Calculated properties

Crystal, Symmetry, Case, Method, Remark, Result, expt.
NiRh2Ge3, "P-3m1, #164", -, PET-OMat-S (machine-learned potential), -, mean atomic volume 14.3 Å3/atom, -
h-ZrRuP, P-62m, -0.5% biaxial strain in the (11-20) plane, PBEsol, "doubtful: the average over energy may be far from the value at the Fermi level itself, and can even change the other way", density of states within about 0.2 eV of the Fermi energy 0.629 states/eV per atom, -
rocksaline MgWN2, -, (0001)-plane biaxial strain: +2%, MACE-MPA-0 (machine-learned potential), -, mean atomic volume 10.3 Å3/atom, -
FrK2Ag3Sb2, R-3m, on the lattice of FrRb2Ag3Sb2, PET-MAD-S 1.6 (machine-learned potential), -, elastic constant C44 12.34 GPa; Poisson's ratio (Voigt–Reuss–Hill average) 0.265; longitudinal acoustic velocity (polycrystalline average) 2.293 km s⁻¹; S-wave velocity of the polycrystalline material 1.297 km s⁻¹; Debye temperature from elastic wave velocities 130.5 K, -
Nb2PtPd3, "Pmm2, #25", -, PBEsol, -, mean atomic volume 15.3 Å3/atom, -
InGaS2, "P3m1, #156", -, rev-vdW-DF2, -, mh* (harmonic average over directions) 0.282 m_e; shear modulus (VRH average) 18.68 GPa; polycrystalline Young's modulus (Hill) 46.62 GPa; elastic constant C11 87.16 GPa; elastic constant C12 26.42 GPa, -
alpha-As2Te3, -, -, PBEsol+D3, doubtful, mh* (harmonic average over directions) 0.148 m_e, hole mass 0.5 m_e
La2Co3Ga, "R-3m, #166", -, BEEF-vdW, doubtful: it includes the strain energy of another functional's geometry, formation energy from the elements -0.18 eV atom⁻¹, -